{"formula": "Ca5Ag3", "sg": "Fmmm", "case": "neutral Ag vacancy (10-fold site), 32-atom cell, Ag-rich", "xc": "PBEsol", "energy of formation [eV]": 1.1}